Calculated properties

Calculations on Pt3MgBa2Sb4 in P-4m2, no. 115 with r2SCAN+rVV10 yield a states at Fermi level with spin-orbit coupling of 0.28 per eV per atom.
Calculations on Am2CeO6 in P-3m1, no. 164 with DFT-r2SCAN yield a states at Fermi level with spin-orbit coupling of 0.70 per eV per atom.
With DFT-r2SCAN, we obtain for AuZr5Sb3 in P6_3/mcm, no. 193 a states at Fermi level with spin-orbit coupling of 0.40 per eV per atom.
With DFT-r2SCAN, we obtain for Sn3Ir9Y3Si2 in P-62m, no. 189 a states at Fermi level with spin-orbit coupling of 0.29 per eV per atom.
Calculations on Pd13Sb2 in P-1, no. 2 with DFT-r2SCAN yield a states at Fermi level with spin-orbit coupling of 0.59 per eV per atom.
With DFT-r2SCAN, we obtain for ZnAuAg in Cm, no. 8 a states at Fermi level with spin-orbit coupling of 0.28 per eV per atom.
Calculations on Ti4WC5 in R-3m with DFT-r2SCAN yield a states at Fermi level with spin-orbit coupling of 0.20 per eV per atom and a cohesive energy with spin-orbit coupling of 7.22 eV/atom.
Calculations on InPt6La2B in R-3m, no. 166 with DFT-r2SCAN yield a states at Fermi level with spin-orbit coupling of 0.20 per eV per atom.
Calculations on Sn4Pd5Ba2 in Fmmm, no. 69 with DFT-r2SCAN yield a states at Fermi level with spin-orbit coupling of 0.59 per eV per atom.
Calculations on In2Ti4Hf2N in I4/mmm, no. 139 with DFT-r2SCAN yield a states at Fermi level with spin-orbit coupling of 0.74 per eV per atom.
With DFT-r2SCAN, we obtain for PtNb2Ti3 in Cmmm, no. 65 a states at Fermi level with spin-orbit coupling of 1.06 per eV per atom and a cohesive energy with spin-orbit coupling of 5.67 eV/atom.
Calculations on PtSmGe in Pmmn, no. 59 with DFT-r2SCAN yield a states at Fermi level with spin-orbit coupling of 0.31 per eV per atom.
With DFT-r2SCAN, we obtain for LaHg3 in P63/mmc a states at Fermi level with spin-orbit coupling of 0.71 per eV per atom.
With DFT-r2SCAN, we obtain for Os3Pu2Si in R-3m, no. 166 a states at Fermi level with spin-orbit coupling of 1.24 per eV per atom.
Calculations on Au4LaCa in Imm2, no. 44 with DFT-r2SCAN yield a states at Fermi level with spin-orbit coupling of 0.54 per eV per atom.
With r2SCAN+rVV10, we obtain for YTe in P6_3/mmc, no. 194 a states at Fermi level with spin-orbit coupling of 0.63 per eV per atom.
Calculations on Ag2K2TeSe4 in C2/m, no. 12 with r2SCAN+rVV10 yield a states at Fermi level with spin-orbit coupling of 0.12 per eV per atom.
Calculations on AgLa4Te2Se in P2/m, no. 10 with r2SCAN+rVV10 yield a states at Fermi level with spin-orbit coupling of 0.75 per eV per atom.
Calculations on Na3Mn2ThSe6 in C2/m with DFT-r2SCAN yield a states at Fermi level with spin-orbit coupling of 0.32 per eV per atom.
With DFT-r2SCAN, we obtain for Pd2IrTi3 in P4/mmm, no. 123 a states at Fermi level with spin-orbit coupling of 0.91 per eV per atom.
With DFT-r2SCAN, we obtain for PtPdNb6 in Pm-3, no. 200 a states at Fermi level with spin-orbit coupling of 1.04 per eV per atom.
With DFT-r2SCAN, we obtain for Mn3Pd12Sn in P4/mmm a states at Fermi level with spin-orbit coupling of 0.76 per eV per atom.
With DFT-r2SCAN, we obtain for AuNi3Sr2Sb4 in P-4m2, no. 115 a states at Fermi level with spin-orbit coupling of 0.44 per eV per atom.
Calculations on PtY2 in Cmc2_1, no. 36 with DFT-r2SCAN yield a states at Fermi level with spin-orbit coupling of 0.85 per eV per atom and a cohesive energy with spin-orbit coupling of 5.37 eV/atom.
Calculations on Pt2AuZn7 in P3m1 with DFT-r2SCAN yield a states at Fermi level with spin-orbit coupling of 0.28 per eV per atom.
With r2SCAN+rVV10, we obtain for RhAc2Cl in R-3m, no. 166 a states at Fermi level with spin-orbit coupling of 0.19 per eV per atom.
With DFT-r2SCAN, we obtain for WV12Si3 in Pmmm, no. 47 a states at Fermi level with spin-orbit coupling of 0.94 per eV per atom and a cohesive energy with spin-orbit coupling of 5.20 eV/atom.
With DFT-r2SCAN, we obtain for Pt4Mg8B in Fd-3m, no. 227 a states at Fermi level with spin-orbit coupling of 0.22 per eV per atom and a cohesive energy with spin-orbit coupling of 3.79 eV/atom.
Calculations on TaPt14Cu in P4/mmm with DFT-r2SCAN yield a states at Fermi level with spin-orbit coupling of 1.03 per eV per atom and a cohesive energy with spin-orbit coupling of 5.45 eV/atom.
Calculations on AuPd4Te in Cmmm, no. 65 with DFT-r2SCAN yield a states at Fermi level with spin-orbit coupling of 0.45 per eV per atom.
With DFT-r2SCAN, we obtain for PtVGe in P2_1/m, no. 11 a states at Fermi level with spin-orbit coupling of 0.39 per eV per atom.
Calculations on In3Hf4Y2N3 in C2/c, no. 15 with DFT-r2SCAN yield a states at Fermi level with spin-orbit coupling of 0.31 per eV per atom.